{"formula": "amorphous HfO2 with 6.7 F per nm²", "case": "surface Hf atom (bonded to 5 O and F, and to Cl of the adsorbate; 3.2 Å below the adsorbate-free surface's top heavy atom) beside reacted HCl (split into Cl (on Hf) and H (on O)), coverage 0.84 per nm²", "xc": "r2SCAN on r2SCAN+rVV10 geometries", "remark": "one small patch, and a learned potential made the glass; the surface is metastable, as it has a lower form; other products may be lower", "ground-state QTAIM charge of Hf [e]": 2.64, "net Bader charge of the core-ionized hafnium atom, core-hole charge included [e]": 2.75}